First-principles data

triclinic NiCu2Co2 (space group P-1), ordered, space group P-1, 61% unlike pairs by optPBE-vdW (remark: doubtful: it includes the strain energy of another functional's geometry) → relative energy vs. C2/m ordering -2.157 meV/atom
triclinic WOBr2I2 (space group P-1), ordered, space group P-1, 71% unlike pairs by r2SCAN+rVV10 → relative energy vs. C2/m ordering 6.345 meV/atom
BaY2Se3 (space group P-3m1), P3m1 order with 17% unlike pairs by TM (remark: doubtful: it includes the strain energy of another functional's geometry) → relative energy vs. C2/m ordering 20.41 meV/atom
triclinic ScICl (space group P1), P1-ordered by MACE-MPA-0 (machine-learned potential) (remark: doubtful: it includes the strain energy of another functional's geometry) → relative energy vs. C2/m ordering -4.144 meV/atom